DFT results

LiAgPb$_2$Br$_6$ in R3 | DFT (PBEsol) (remark: without LO-TO splitting) | ω$_{max}$(Γ): 208 cm⁻¹
V2MoCu in P4/mmm | HSE06 hybrid DFT (remark: without LO-TO splitting) | ω$_{max}$(Γ): 299 cm⁻¹